1. HCOOH* → HCO* + OH* on PF3-precovered Rh(111) (3.0 PF3/nm²), 1.01 nm² surface supercell: harmonic transition-state theory on rev-vdW-DF2 (remark: this method missed its lab check on clean surfaces' barriers; the barrier may be too high, as the path starts above the reactants' lowest state) log10 of the forward rate constant in s⁻¹ (200 °C) 6.1, log10 of the forward rate constant in s⁻¹ (300 °C) 7.2, log10 of the forward rate constant in s⁻¹ (400 °C) 7.9, log10 of the backward rate constant in s⁻¹ (300 °C, per site at unit coverages) 7.2